First-principles data

LAK on r2SCAN geometries predicts that an O atom (bonded to 1 In and 2 Ga at 1.82 to 2.09 Å) (the higher in coupling of 2 such) in amorphous InGaZnO4 of low density (4.75 g/cm³) (defect-free, quenched sample 3) (remark: such values missed their lab check; a learned potential made the glass) has a C_Q(¹⁷O) of 4.80 MHz.